DFT results

* Si(100)-(2×1) with H-Si-Si-H dimers versus OH-terminated amorphous SiO2 (4.1 groups/nm²), initial uptake of HfCl4 after the inhibitor butylphosphonic acid (100 Pa; a layer with a one-molecule gap in each cell wherever it stays), p_precursor = 10 Pa: transition-state theory on HSE06-D3(BJ)//r2SCAN+rVV10 (no better than guessing on published processes) (remark: r2SCAN+rVV10 missed its lab check on sticking probabilities; first steps on ideal surfaces, not a film's selectivity; one patch of a glass that a learned potential made; the limits are for a further step that takes 1 s or no time; the slab has a lower form; this approach missed its lab check on selectivity; uptake on SiO2 may be too high) lower bound on log10 of the ratio of the uptake rate on H-terminated Si to that on SiO2 at 150 °C -16.5, lower bound on log10 of the ratio of the uptake rate on H-terminated Si to that on SiO2 at 250 °C -14.2, lower bound on log10 of the ratio of the uptake rate on H-terminated Si to that on SiO2 at 350 °C -12.6, log₁₀ of the H-terminated Si to SiO2 uptake-rate ratio at 150 °C (upper limit) -10.7, log₁₀ of the H-terminated Si to SiO2 uptake-rate ratio at 250 °C (upper limit) -9.5, log₁₀ of the H-terminated Si to SiO2 uptake-rate ratio at 350 °C (upper limit) -8.7